Calculated properties

lanthanum copper phosphide (LaCu4P3) [P4/mmm, tetragonal], arsenic substituting for phosphorus (AsP) (4-fold site), 1 in 12 by DFT (PBEsol) => substitution energy E_sub 0.33 eV
Au4Al intermetallic [P2_13, cubic], (001) facet, 13.8 Å film by MACE-MPA-0 (machine-learned potential) => surface energy per unit area 0.84 J m-2
Ni3Sn7 intermetallic [Im-3m, cubic], neutral missing tin atom (VSn) (7-fold site), 40-atom cell by rev-vdW-DF2 (remark: doubtful) => density of electronic states g(E) within roughly 0.4 eV on either side of the Fermi level 0.559 states/eV per atom
barium strontium niobium oxide (Ba2Sr3Nb4O15) [P3m1, trigonal] by DFT (PBEsol) => atomic volume 13.5 Å3/atom
V15Al [Pm-3m] by r2SCAN+rVV10 => density of electronic states g(E) within roughly 0.4 eV on either side of the Fermi level 1.375 states/eV per atom
Ga2SiS(110) [I-42d, tetragonal], 9.8 Å film by DFT (PBEsol) => surface energy per unit area 0.73 J m-2
AuInBi intermetallic [P6_3mc, hexagonal] by r2SCAN meta-GGA => lowest q = 0 optical phonon frequency ν_opt (minus sign if imaginary) 21.49 cm^-1
HfZrBiSb [P-3m1] by DFT-LDA (remark: doubtful: it includes the strain energy of another functional's geometry) => E_f -0.44 eV per atom
Ca6SO2Cl6 [P-31m, trigonal] by GAM (remark: doubtful: it includes the strain energy of another functional's geometry) => E_f -2.19 eV per atom
cesium lithium mercury selenide (CsLiHgSe2) [I-4m2, tetragonal], cobalt substituting for lithium (CoLi), 1 in 5 by HSE06 hybrid DFT => substitution energy E_sub 2.28 eV
Sc6Au5Ga intermetallic [Cmmm, orthorhombic], (010) facet, 7.1 Å film by HSE06 hybrid DFT (remark: doubtful: it includes the strain energy of another functional's geometry) => surface energy per unit area 1.23 J m-2
U2PN2 [P-3m1, trigonal] by DFT-LDA => atomic volume 15.3 Å3/atom
Ba3Ag2Sn2 [C2/m], (010) surface, 9.9 Å film by DFT-LDA => work function φ 2.25 eV
Ga2SSe2 [Cm] by r2SCAN meta-GGA => bulk modulus B 34 GPa
NbIr3 [Pm-3m], W substituting for Nb, 1 in 8 by HSE06 hybrid DFT => density of electronic states g(E) within roughly 0.4 eV on either side of the Fermi level 0.235 states/eV per atom
Zn6Te5S [P31m, trigonal] by HSE06 hybrid DFT => theoretical density 5.387 g/cm³, mean nearest-neighbour (NN) spacing 2.531 Å, a-axis length 7.360 Å, unit-cell edge length c 6.981 Å, avg. distance from Te to its 4 NNs 2.656 Å, avg. distance from S to its 4 NNs 2.387 Å
Hf6C3N2O(100) [C2/m, monoclinic], 13.7 Å film by r2SCAN+rVV10 => density of electronic states g(E) within roughly 0.2 eV on either side of the Fermi level 0.224 states/eV per atom
ZrRhAl5 [P4/mmm] by DFT (PBEsol) => density of electronic states g(E) within roughly 0.4 eV on either side of the Fermi level 0.328 states/eV per atom, arithmetic mean of the Voigt and Reuss shear moduli 76.06 GPa, VRH-averaged elastic modulus E 188.7 GPa, C11 234.4 GPa, C12 46.67 GPa, C13 72.48 GPa
NbNi2 intermetallic [Cmcm, orthorhombic], (001) facet, 11.0 Å film by HSEsol => theoretical E_g 0.00 eV
gadolinium aluminum fluoride (GdAlF6) [Fm-3m, cubic] by DFT (PBEsol) (remark: doubtful) => hole effective mass m_h* harmonically averaged over directions 4.639 m0
Mg3TaPd4 intermetallic [P4/mmm, tetragonal], vanadium substituting for tantalum, 1 in 4 by r2SCAN+D3(BJ)-ATM (remark: doubtful: it includes the strain energy of another functional's geometry) => substitution energy E_sub 0.15 eV
VMoSi2Ge2 [Aem2, orthorhombic] by rSCAN (remark: doubtful: it includes the strain energy of another functional's geometry) => E_f -0.23 eV per atom
rutile magnesium fluoride(100), 13.9 Å film by HSE06 hybrid DFT => surface energy per unit area 0.72 J m-2
ordered Cd0.6Hg0.4S [Imm2, orthorhombic] by PET-MAD-S 1.6 (machine-learned potential) => bulk modulus B 58 GPa